Computed values

When the reaction MoCp2Cl2* → Mo(cyclo[CCHCHCHCH])CpCl2* + H* on Mo(110) precovered with 6.8 Cl per nm² (slab area 1.75 × 10⁻¹⁴ cm² per cell) is calculated with harmonic transition-state theory on rev-vdW-DF2 (remark: this method missed its lab check on clean surfaces' barriers; an adsorbed state may be short-lived; may be too fast, as any rise to the separated fragments isn't counted), the log10 of the forward rate constant in s⁻¹ (200 °C) is 5.4, the log10 of the forward rate constant in s⁻¹ (300 °C) is 6.6 and the log10 of the forward rate constant in s⁻¹ (400 °C) is 7.4. When the reaction Co(cyclo[CCHCHCHCH])(CO)2* → Co(CO)2* + cyclo[CCHCHCHCH]* on Co/Si-terminated CoSi2(110) is calculated with harmonic transition-state theory on rev-vdW-DF2 (remark: this method missed its lab check on barriers), the log10 of the forward rate constant in s⁻¹ (200 °C) is 5.4, the log10 of the forward rate constant in s⁻¹ (300 °C) is 6.9, the log10 of the forward rate constant in s⁻¹ (400 °C) is 8.1 and the log10 of the backward rate constant in s⁻¹ (300 °C, per site at unit coverages) is 7.7. We ran harmonic transition-state theory on RPBE//rev-vdW-DF2 on the reaction Ru(dmpd)2* + H* → Ru(dmpd)* + Hdmpd* on Ru(0001) precovered with 5.0 H per nm² (1.59 nm² cell, Hdmpd: 2,4-dimethyl-1,3-pentadiene, dmpd: 2,4-dimethylpentadienyl) (remark: the search may have missed a lower arrangement of the layer; only an estimate, as no saddle converged; may be too fast, as any rise to the separated fragments isn't counted) and found that its log10 of the forward rate constant in s⁻¹ (200 °C, per site at unit coverages) is 3.6, its log10 of the forward rate constant in s⁻¹ (300 °C, per site at unit coverages) is 5.1 and its log10 of the forward rate constant in s⁻¹ (400 °C, per site at unit coverages) is 6.2. When the decomposition of MoOCl4* into MoCl4* and O* over the Mo/Si-terminated (110) facet of MoSi2 in its tetragonal phase is calculated with harmonic transition-state theory on RPBE//rev-vdW-DF2 (remark: it probably has a faster way to split), the log10 of the forward rate constant in s⁻¹ (200 °C) is 4.4, the log10 of the forward rate constant in s⁻¹ (300 °C) is 5.9, the log10 of the forward rate constant in s⁻¹ (400 °C) is 6.9, the log10 of the backward rate constant in s⁻¹ (300 °C, per site at unit coverages) is 0.1 and the log10 of the reaction probability per collision from the gas (300 °C) is 0.0. When the reaction Al(N(CH3)3)* → Al* + N(CH3)3* on Al/Cu-terminated θ-CuAl2(101) is calculated with harmonic transition-state theory on optB88-vdW//rev-vdW-DF2 (remark: the same calculation in rev-vdW-DF2 missed its lab check on barriers), the log10 of the forward rate constant in s⁻¹ (200 °C) is 6.5, the log10 of the forward rate constant in s⁻¹ (300 °C) is 7.7, the log10 of the forward rate constant in s⁻¹ (400 °C) is 8.6 and the log10 of the backward rate constant in s⁻¹ (300 °C, per site at unit coverages) is 8.6. We ran harmonic transition-state theory on optB88-vdW//rev-vdW-DF2 on the reaction BHCl* → BH* + Cl* on Rh(100) (remark: the same calculation in rev-vdW-DF2 missed its lab check on barriers) and found that its log10 of the forward rate constant in s⁻¹ (200 °C) is 12.6, its log10 of the forward rate constant in s⁻¹ (300 °C) is 12.7, its log10 of the forward rate constant in s⁻¹ (400 °C) is 12.7 and its log10 of the backward rate constant in s⁻¹ (300 °C, per site at unit coverages) is 2.2. When chlorine-assisted abstraction H2O* + Cl* → HCl* + OH* on Ir(111) precovered with 7.8 Cl per nm² (slab area 1.03 × 10⁻¹⁴ cm² per cell) is calculated with harmonic transition-state theory on RPBE//rev-vdW-DF2 (remark: the layer rearranges into a higher form than its reference, and a lower one may exist; the barrier may be too high, as the path starts above the reactants' lowest state; the search may have missed a lower arrangement of the layer), the log10 of the forward rate constant in s⁻¹ (200 °C, per site at unit coverages) is 5.3, the log10 of the forward rate constant in s⁻¹ (300 °C, per site at unit coverages) is 6.8, the log10 of the forward rate constant in s⁻¹ (400 °C, per site at unit coverages) is 7.8 and the log10 of the backward rate constant in s⁻¹ (300 °C, per site at unit coverages) is 9.6. We ran harmonic transition-state theory on optB88-vdW//rev-vdW-DF2 on bond scission in CH3CH* yielding CH2CH* + H* on Si-terminated HfSi(210) (axes chosen so that b < c < a) (remark: the same calculation in rev-vdW-DF2 missed its lab check on barriers) and found that its log10 of the forward rate constant in s⁻¹ (200 °C) is 5.6, its log10 of the forward rate constant in s⁻¹ (300 °C) is 6.9, its log10 of the forward rate constant in s⁻¹ (400 °C) is 7.8 and its log10 of the backward rate constant in s⁻¹ (300 °C, per site at unit coverages) is 9.2. We ran harmonic transition-state theory on optB88-vdW//rev-vdW-DF2 on the reaction Ru(acac)2* → Ru(acac)* + acac* on Al-terminated RuAl(100) precovered with 7.4 Al per nm² (1.61 nm² cell, acac: acetylacetonate) (remark: the same calculation in rev-vdW-DF2 missed its lab check on clean surfaces' barriers) and found that its log10 of the forward rate constant in s⁻¹ (200 °C) is 9.9, its log10 of the forward rate constant in s⁻¹ (300 °C) is 10.6 and its log10 of the forward rate constant in s⁻¹ (400 °C) is 11.1. We ran harmonic transition-state theory on r²SCAN+rVV10//rev-vdW-DF2 on the reaction (MeCp)* → cyclo[C(CH3)CHCCHCH]* + H* on Al-terminated D023-ZrAl3(110) (remark: the same calculation in rev-vdW-DF2 missed its lab check on barriers) and found that its log10 of the forward rate constant in s⁻¹ (200 °C) is 0.6, its log10 of the forward rate constant in s⁻¹ (300 °C) is 2.7, its log10 of the forward rate constant in s⁻¹ (400 °C) is 4.2 and its log10 of the backward rate constant in s⁻¹ (300 °C, per site at unit coverages) is 4.5. When the reaction Hf(N(CH3)2)2CpN* → Hf(N(CH3)2)CpN* + N(CH3)2* on Hf/N-terminated HfN(100) is calculated with harmonic transition-state theory on r²SCAN+rVV10//rev-vdW-DF2 (remark: the same calculation in rev-vdW-DF2 missed its lab check on barriers), the log10 of the forward rate constant in s⁻¹ (200 °C) is 9.7, the log10 of the forward rate constant in s⁻¹ (300 °C) is 10.3, the log10 of the forward rate constant in s⁻¹ (400 °C) is 10.7 and the log10 of the backward rate constant in s⁻¹ (300 °C, per site at unit coverages) is 5.6. We ran harmonic transition-state theory on r²SCAN+rVV10//rev-vdW-DF2 on *PH3 → *PH2 + *H on NiAl(100) (Al-terminated) (remark: the same calculation in rev-vdW-DF2 missed its lab check on barriers) and found that its log10 of the forward rate constant in s⁻¹ (200 °C) is 8.9, its log10 of the forward rate constant in s⁻¹ (300 °C) is 9.5, its log10 of the forward rate constant in s⁻¹ (400 °C) is 9.9, its log10 of the backward rate constant in s⁻¹ (300 °C, per site at unit coverages) is -1.9 and its log10 of the reaction probability per collision from the gas (300 °C) is 0.0.